DFT results

formula  symmetry  method  volume [Å³/atom]
Ca2Cs3Br4Cl3  #139  r2SCAN0  37.7
Mn6Li5N6  #25  DFT (r2SCAN)  10.7
CdNiTeO6  R3  r2SCAN+U  12.4
RhAgRb2F6  #225  DFT (r2SCAN)  16.3
AlNiLuSi2  #119  DFT (r2SCAN)  15.3
AuSeCl  P21/m  HSE06+D3  22.7
Ti4TaNb2Hg  I4/mmm  DFT (r2SCAN)  17.4
OsTa5B4  #128  DFT (PBE)  12.3
Al4Mg2Te3S5  #1  DFT (r2SCAN)  26.1
Cu3CaBa4O8  #139  DFT (r2SCAN)  16.5
Hg4O2BrF  #9  r2SCAN+D4  20.1
PaLiN2  #141  DFT (r2SCAN)  13.9